ordered Hf0.5Zr0.5PtGa2 (Amm2, #38) by DFT-r2SCAN -> crystallographic density Dx 11.69 g/cm^3, ⟨dNN⟩ 2.600 angstrom, length of lattice vector a 6.413 angstrom, cell parameter along the b axis 4.230 angstrom, length of lattice vector c 9.836 angstrom, mean Zr–neighbor distance (17 nearest neighbors) 3.146 angstrom
Sr2CoO3 (Immm, #71) by DFT-r2SCAN -> crystallographic density Dx 5.445 g/cm^3, ⟨dNN⟩ 2.113 angstrom, length of lattice vector a 3.561 angstrom, cell parameter along the b axis 3.875 angstrom, length of lattice vector c 12.47 angstrom, avg. NN distance at the Sr site (7 neighbors) 2.591 angstrom
Ta2Ni (I4/mmm) by DFT-r2SCAN -> crystallographic density Dx 15.09 g/cm^3, ⟨dNN⟩ 2.688 angstrom, length of lattice vector a 2.785 angstrom, length of lattice vector c 11.94 angstrom, avg. NN distance at the Ni site (12 neighbors) 2.720 angstrom
YBi3O2S4 (Cm, #8) by DFT-r2SCAN -> crystallographic density Dx 6.860 g/cm^3, ⟨dNN⟩ 2.457 angstrom, length of lattice vector a 12.92 angstrom, cell parameter along the b axis 5.659 angstrom, length of lattice vector c 6.829 angstrom, conventional unit-cell parameter β 121.8 deg
AgPt2Cu (Pmmm) by DFT-PBEsol -> crystallographic density Dx 16.02 g/cm^3, ⟨dNN⟩ 2.679 angstrom, length of lattice vector a 2.742 angstrom, cell parameter along the b axis 3.826 angstrom, length of lattice vector c 5.552 angstrom, avg. NN distance at the Ag site (12 neighbors) 2.765 angstrom
BaF2 (P63/mmc) by DFT-r2SCAN -> crystallographic density Dx 5.773 g/cm^3, ⟨dNN⟩ 2.679 angstrom, length of lattice vector a 4.403 angstrom, length of lattice vector c 6.009 angstrom, smallest separation between any barium atom and another atom 2.542 angstrom; vs expt.: BaF2 (fluorite, Fm-3m): density = 4.89 g/cm³ (single crystal)
ordered Ba0.5Ca0.5Si2 (C2221, #20) by DFT-r2SCAN -> crystallographic density Dx 3.418 g/cm^3, ⟨dNN⟩ 2.658 angstrom, length of lattice vector a 9.180 angstrom, cell parameter along the b axis 9.346 angstrom, length of lattice vector c 6.563 angstrom, mean Ba–neighbor distance (8 nearest neighbors) 3.345 angstrom
Zn3SO2 (Pm, #6) by DFT-HSE06 -> crystallographic density Dx 5.046 g/cm^3, ⟨dNN⟩ 2.039 angstrom, length of lattice vector a 5.880 angstrom, cell parameter along the b axis 3.461 angstrom, length of lattice vector c 8.650 angstrom, conventional unit-cell parameter β 103.4 deg
ordered LiBeAs0.25P0.75 (Imm2, #44) by DFT-HSE06 -> crystallographic density Dx 2.244 g/cm^3, ⟨dNN⟩ 2.325 angstrom, length of lattice vector a 3.649 angstrom, cell parameter along the b axis 14.87 angstrom, length of lattice vector c 6.320 angstrom, avg. NN distance at the Li site (12 neighbors) 2.809 angstrom
MgAgF3 (R-3, #148) by DFT-r2SCAN -> crystallographic density Dx 4.711 g/cm^3, ⟨dNN⟩ 2.055 angstrom, length of lattice vector a 5.291 angstrom, length of lattice vector c 16.50 angstrom, avg. NN distance at the F site (3 neighbors) 2.123 angstrom
Ag2SbAlSe4 (I-4, #82) by DFT-r2SCAN -> crystallographic density Dx 5.088 g/cm^3, ⟨dNN⟩ 2.516 angstrom, length of lattice vector a 6.103 angstrom, length of lattice vector c 11.92 angstrom, avg. NN distance at the Se site (4 neighbors) 2.629 angstrom
Tl2MnSnSe4 (I-42m, #121) by DFT-r2SCAN -> crystallographic density Dx 6.619 g/cm^3, ⟨dNN⟩ 2.764 angstrom, length of lattice vector a 8.168 angstrom, length of lattice vector c 6.755 angstrom, avg. NN distance at the Se site (2 neighbors) 2.571 angstrom